Computed values

optB86b-vdW predicts that InSbO4 in P21212 has a formation energy per atom of -1.6 eV per atom. As measured, BaAl4 (I4/mmm) has a formation enthalpy of -28 kcal/mol (298 K). LDA predicts that tetragonal BaAl<sub>4</sub> in I4/mmm, no. 139 (compare: mixture) has a volume in the local-density approximation of 22.34 A^3/atom and a LDA formation energy of -0.274 eV per atom.